First-principles data

With r²SCAN, we obtain for a P interstitial in rutile MgF2 (P4_2/mnm, no. 136) a d_min(P–Mg), q = -3 of 2.36 angstrom.